Calculated properties

[EAM (force field)] tetragonal Al4 Cu3 Ti7 [P4mm] (remark: without LO-TO splitting): highest Γ-point phonon frequency = 286 1/cm
[PBEsol] tetragonal Ag1 Ca1 Li1 S2 [I4̄m2] (remark: without LO-TO splitting): highest Γ-point phonon frequency = 388 1/cm